Computed values

Within r2SCAN molecular dynamics, the recoil ejection of Ga from the surface of pristine GaSb(110) (Ga atom 0.77 Å below the topmost atom, with 3 Ga-Sb bonds to the surface, recoil along the outward surface normal, 1.58 nm² cell, 0 K) (remark: not checked against measurements) is found to have an outward kinetic energy left to the Ga once it has escaped (estimated after a recoil of 5.505 eV) of 0.28 eV and an outward kinetic energy left to the Ga once it has escaped (estimated after a recoil of 7.112 eV) of 1.94 eV.